| Crystal | Case | Method | Remark | Minimum Zr–O bond length [Å] | Longest Zr–O bond [Å] | r(Zr_surf–F_ads) [Å] |
|---|---|---|---|---|---|---|
| OH-terminated m-ZrO₂(1̄11) (4.5 bridging OH nm⁻²) | surface Zr atom (bonded to 6 O, and to F of the adsorbate; 1.6 Å below the adsorbate-free surface's top heavy atom; one of 2 alike) beside intact adsorbed HfF4, areal coverage of 0.75 per square nanometer | r2SCAN+rVV10 | a bond of the surface opens | 2.03 | 2.28 | 2.27 |